| Crystal | Space group | Method | Magnetic moment [μB per atom] |
|---|---|---|---|
| trigonal Ba3Zr8N12 | P-3m1 | r²SCAN | 0.00 |
| hexagonal KTi6Sb8 | P6/mmm | r²SCAN | 0.00 |